First-principles data

reaction Ru(dmpd)* + H* → Ru* + Hdmpd* on Ru(10-15), Hdmpd: 2,4-dimethyl-1,3-pentadiene, dmpd: 2,4-dimethylpentadienyl / harmonic transition-state theory on r2SCAN+rVV10//rev-vdW-DF2 (remark: the same calculation in rev-vdW-DF2 missed its lab check on barriers; the saddle is only one stage's, and another may be higher; DFT didn't follow the whole path) / log10 k_fwd (s⁻¹ per site, unit coverages) at 200 °C -2.6 / log10 k_fwd (s⁻¹ per site, unit coverages) at 300 °C 0.1 / log10 k_fwd (s⁻¹ per site, unit coverages) at 400 °C 1.9 / log10 of the reverse rate constant in s⁻¹ at 300 °C, per site at unit coverages 4.7